crystal	symmetry	case	functional	calculated band-gap energy [eV]
Sn$_2$Ge$_2$SSe$_3$	Pm	ε$_{biax}$ = +3% in the (001) plane	rVV10	0.9
SrSiF	R-3m	-	PBEsol	0.3
TiNbAl$_6$	C2/m	-	HSE06	0.0
ScZrP	P4/nmm	on the lattice of ScTiP	TPSS	0.0